K3O4Pd2 [Cmcm], (0 1 0) slab / r²SCAN / γ_surf 0.34 J/m²
TaW3 [Immm], (1 1 4) slab / r²SCAN / γ_surf 3.69 J/m²